trigonal O3SrYb2 (No. 164); r²SCANh; magnetic moment: 0.00 μ_B/atom
hexagonal BNbNi (No. 189); r2SCAN; mass density: 8.13 g/cm³; cohesion energy: 6.28 eV/atom; density of states at the Fermi level: 0.56 per eV per atom
monoclinic As2Pd3Rb (No. 12); r2SCAN; magnetic moment: 0.00 μ_B/atom
Ca(HF2)2 (I-42d); PBE; formation energy: -2.56 eV/atom
hexagonal CsFrSe2 (No. 189); r2SCAN; volume: 46.6 A^3/atom
orthorhombic Mn2SbTe (No. 62); r2SCAN; mass density: 6.44 g/cm³; cohesion energy: 3.13 eV/atom; density of states at the Fermi level: 0.27 per eV per atom
tetragonal KLiO6V2 (No. 82); r2SCAN; calculated lowest direct bandgap: 3.23 eV
Ni(OH)2 (P-3m1); r2SCAN; mass density: 4.01 g/cm³; decomposition energy ΔE_d (compound minus competing phases): -3 meV/atom; cohesion energy: 4.10 eV/atom; vs expt.: density = 3.95 g/cm³ (theophrastite, calculated from X-ray cell)
Rh2UO6 (P42/mnm); PBEsol; magnetic moment: 0.00 μ_B/atom
cubic Cs2HgPt (No. 225); PBE; volume: 39.4 A^3/atom
rhombohedral Co3MnNiSc (No. 160); r2SCAN; highest magnetic moment on any atom: 3.86 Bohr magnetons; saturation magnetization: 1.31 T; unsigned degree of spin polarisation at E_F: 69 %; ferromagnetic stabilization energy relative to the lowest competing magnetic order: 71 meV per magnetic atom
tetragonal Br4Se9V4 (No. 129); r²SCAN+rVV10; mass density: 4.47 g/cm³; decomposition energy ΔE_d (compound minus competing phases): 4 meV/atom; cohesion energy: 3.70 eV/atom
rhombohedral Na3RhTe6 (No. 167); HSE06; calculated bandgap: 0.79 eV
cubic RhRuSbSc (No. 216); r2SCAN; formation energy: -0.70 eV/atom
tetragonal Co4Ni8Y (No. 139); r2SCAN; mass density: 8.52 g/cm³; decomposition energy ΔE_d (compound minus competing phases): 61 meV/atom; cohesion energy: 4.72 eV/atom; density of states at the Fermi level: 0.87 per eV per atom
rhombohedral CoGe2O6Sr (No. 146); r²SCAN+U; calculated lowest direct bandgap: 3.15 eV
double perovskite CrLa2MnO6; r2SCAN; volume: 11.9 A^3/atom
monoclinic ISbSe5Zr2 (No. 12); r²SCAN+rVV10; magnetic moment: 0.00 μ_B/atom
triclinic Cl6NNa3 (No. 2), start: HSE06; derived from G0W0@HSE06; E_g(G0W0) − E_g(HSE06): 2.26 eV
trigonal BCPSi (No. 156); PBE; calculated bandgap: 0.00 eV
orthorhombic NbSeTe (No. 59); r²SCAN+D4; mass density: 6.76 g/cm³; density of states at the Fermi level: 0.591 per eV per atom
monoclinic BaCu2Te4Th (No. 12); HSEsol; volume: 33.0 A^3/atom
Mn4SbAs3 (P-6m2); r²SCAN with spin-orbit coupling, self-consistent; magnetic anisotropy constant K (r²SCAN, self-consistent): -0.67 MJ/m³; E_MCA per magnetic atom (self-consistent r2SCAN+SOC): -0.154 meV
rhombohedral AsGe4SbTe4 (No. 166); r²SCAN+rVV10; formation energy: 0.02 eV/atom
NiMnF4 (C2/c); r²SCAN+U; mass density: 4.60 g/cm³; decomposition energy ΔE_d (compound minus competing phases): 81 meV/atom
AgHg2AuO4 (P-1); HSE06; calculated bandgap: 1.78 eV
tetragonal Al3Mn4Si5 (No. 99); PBEsol; volume: 11.8 A^3/atom
LiAlV4O6 (C2); r²SCAN+U; formation energy: -2.39 eV/atom
Cu2O3 (Fdd2); r²SCAN+rVV10; formation energy: -0.60 eV/atom
cubic K2O6TcU (No. 225); r²SCAN+U; volume: 13.8 A^3/atom
FeTiO3 (P1); r²SCAN+U+rVV10; mass density: 4.78 g/cm³; decomposition energy ΔE_d (compound minus competing phases): 22 meV/atom; vs expt.: FeTiO3 (ilmenite, R-3): density = 4.72 g/cm³ (from specific gravity)
orthorhombic B4Os2Rh3Y2 (No. 69); r2SCAN; volume: 13.7 A^3/atom